DFT results

We ran PBE on monoclinic AlInO₁₄Sc₂Si₄ (space group C2, #5) (remark: doubtful: it includes the strain energy of another functional's geometry) and found that its alloy formation enthalpy from the C2 parent compounds ScInSi₂O₇ and ScAlSi₂O₇ is 14.21 meV atom⁻¹.